First-principles data

formula	case	method	minimum N-Cu distance between adsorbate N and surface Cu [Å]	largest adsorption-induced change in Si-N bond length [Å]	largest adsorption-induced change in C-N bond length [Å]	largest adsorption-induced change in Si-C bond length [Å]
Si(CH3)2[N(CH3)2]2 adsorbed on the bare (100) surface of Cu	non-dissociative adsorption, θ = 0.99 nm⁻²	r²SCAN+rVV10	2.25	0.061	0.036	-0.017